According to rev-vdW-DF2, the reaction Al(dmap)I* → AlI* + dmap* on Al/Cu-terminated θ-CuAl2(101) (dmap: 1-dimethylamino-2-propoxide) has a Al-N distance in the transition state (breaking bond) of 3.00 Å, a magnitude of the transition state's imaginary frequency (rigid slab) of 109 cm-1, a net Bader charge on the adsorbate in the transition state of -0.48 e and a zero-point correction to the forward barrier of -0.06 eV.